Computed values

Crystal	Symmetry	Theory	Remark	Mixing energy relative to Ta4GaTe4S4 and Ta4GaSe4S4 in the F-43m structure [meV per atom]
Ta4GaTe3SeS4	R3m	r2SCAN	doubtful: the cell and its end members may not have kept one structure	6.791